Q: What does PBE+D3(BJ) give for a two-dimensional structure of MgPbO₂ in P4mm (1 layer) (remark: doubtful)?
A: The EA is 1.73 eV.

Task: estimate the PBE result for GaBBi₂ in P3m1.
Answer: lattice parameter a 4.182 angstrom and c-axis length 7.088 angstrom